1. a-Pb0.42Ge0.25Bi0.21Nb0.12O1.54: r²SCAN+rVV10 (remark: a learned potential made the glass; this method failed its lab check; its conductivities tend to be low) κ_AF(100 K) 0.248 W/(m K), κ_AF(150 K) 0.313 W/(m K), κ_AF(200 K) 0.358 W/(m K), κ_AF(250 K) 0.390 W/(m K), κ_AF(400 K) 0.440 W/(m K), κ_AF(500 K) 0.456 W/(m K)
2. amorphous Si35Te65: r²SCAN+rVV10 (remark: a learned potential made the glass; this method failed its lab check; its conductivities tend to be low) κ_AF(100 K) 0.108 W/(m K), κ_AF(150 K) 0.114 W/(m K), κ_AF(200 K) 0.118 W/(m K), κ_AF(250 K) 0.120 W/(m K), κ_AF(400 K) 0.123 W/(m K), κ_AF(500 K) 0.124 W/(m K)
3. a-Al0.76Zr0.19Ti0.05O1.62: r²SCAN+rVV10 (remark: a learned potential made the glass; this method failed its lab check; its conductivities tend to be low) κ_AF(600 K) 1.59 W/(m K)
4. amorphous Hf88Ti12 oxide: r²SCAN+rVV10 (remark: a learned potential made the glass; this method failed its lab check; its conductivities tend to be low) κ_AF(600 K) 1.03 W/(m K)
5. a-Zr0.61Sr0.39O1.61: r²SCAN+rVV10 (remark: a learned potential made the glass; this method failed its lab check; its conductivities tend to be low) κ_AF(100 K) 0.435 W/(m K), κ_AF(150 K) 0.579 W/(m K), κ_AF(200 K) 0.677 W/(m K), κ_AF(250 K) 0.743 W/(m K), κ_AF(400 K) 0.843 W/(m K), κ_AF(500 K) 0.873 W/(m K)
6. a-Se0.73Sb0.17S0.1: r²SCAN+rVV10 (remark: a learned potential made the glass; this method failed its lab check; its conductivities tend to be low) κ_AF(100 K) 0.126 W/(m K), κ_AF(150 K) 0.132 W/(m K), κ_AF(200 K) 0.134 W/(m K), κ_AF(250 K) 0.135 W/(m K), κ_AF(400 K) 0.137 W/(m K), κ_AF(500 K) 0.137 W/(m K)
7. amorphous boron-carbon-hydrogen (60 at.% B, 7 at.% C and 33 at.% H, mass density 1.481 g cm⁻³): r²SCAN+rVV10 (remark: a learned potential made the glass; the alloy has partly unmixed; this method failed its lab check; its conductivities tend to be low) κ_AF(600 K) 0.767 W/(m K)
8. a-Hf0.5Si0.45Ta0.05O2.02: r²SCAN+rVV10 (remark: a learned potential made the glass; this method failed its lab check; its conductivities tend to be low) κ_AF(100 K) 0.321 W/(m K), κ_AF(150 K) 0.429 W/(m K), κ_AF(200 K) 0.507 W/(m K), κ_AF(250 K) 0.565 W/(m K), κ_AF(400 K) 0.670 W/(m K), κ_AF(500 K) 0.708 W/(m K)